PBEsol gives a Zr_Ti center in TiRuAl₅ in P4/mmm, no. 123 (sublattice concentration 1/4) a substitution energy of -0.5 eV.
rVV10 predicts that an As_S center (next to 3 Mo) in TaMoSSe₃ in P3m1, no. 156 (sublattice concentration 1/6) has a substitution energy of 1.7 eV.